Simulation summary

Task: estimate the r2SCAN+rVV10 with HSE06 band edges result for the hexagonal C(0001)/CrN(100) contact (remark: this method failed a lab check: a barrier's change between two metals on one substrate).
Answer: electron barrier height 0.443 eV and hole barrier height 1.18 eV

Q: What does r2SCAN+rVV10 give for a Ge₂Sb₂Te₅(0001)/SrS(100) stack?
A: The ideal work of separation is 0.326 J m⁻², the minimum atom–atom distance between film and substrate is 3.54 Å and the dipole-induced potential shift at the interface is 0.353 eV.